{"formula": "RuMgLa2Sr", "sg": "P4/mmm", "xc": "r²SCAN", "interband part of Im ε(ω) at a photon energy of 0.5 eV": 65, "interband part of Im ε(ω) at a photon energy of 0.75 eV": 50, "interband part of Im ε(ω) at a photon energy of 1 eV": 33, "interband part of Im ε(ω) at a photon energy of 1.25 eV": 26, "interband part of Im ε(ω) at a photon energy of 1.5 eV": 20, "interband part of Im ε(ω) at a photon energy of 2 eV": 13}
{"formula": "Ni3PtSi4", "sg": "P21/m", "xc": "r²SCAN", "interband part of Im ε(ω) at a photon energy of 3 eV": 14, "interband part of Im ε(ω) at a photon energy of 5 eV": 13}
{"formula": "ZrIr3B4", "sg": "P63/m", "xc": "r²SCAN", "interband part of Im ε(ω) at a photon energy of 0.5 eV": 19, "interband part of Im ε(ω) at a photon energy of 0.75 eV": 20, "interband part of Im ε(ω) at a photon energy of 1 eV": 18, "interband part of Im ε(ω) at a photon energy of 1.25 eV": 20, "interband part of Im ε(ω) at a photon energy of 1.5 eV": 17, "interband part of Im ε(ω) at a photon energy of 2 eV": 20}
{"formula": "Au2Ho7Te2", "sg": "C2/m", "xc": "r²SCAN", "interband part of Im ε(ω) at a photon energy of 3 eV": 6.9, "interband part of Im ε(ω) at a photon energy of 5 eV": 8.0}